We ran derived from the RPA on formation and cohesion (on PBEsol's orbitals) on YScB4 (yttrium scandium boride) (P6/mmm, no. 191) and found that its gravimetric heat of formation (RPA, exothermic positive) is 2.479 kJ/g.

When TiCoB (titanium cobalt boride) (P-62m, no. 189) is calculated with derived from the RPA on formation and cohesion (on PBEsol's orbitals), the gravimetric heat of formation (RPA, exothermic positive) is 1.694 kJ/g.

We ran derived from the RPA on formation and cohesion (on PBEsol's orbitals) on ZrNbB4 (zirconium niobium boride) (P6/mmm, no. 191) and found that its gravimetric heat of formation (RPA, exothermic positive) is 2.327 kJ/g.

We ran derived from the RPA on formation and cohesion (on PBEsol's orbitals) on ScZrB4 (scandium zirconium boride) (P6/mmm, no. 191) and found that its gravimetric heat of formation (RPA, exothermic positive) is 3.150 kJ/g.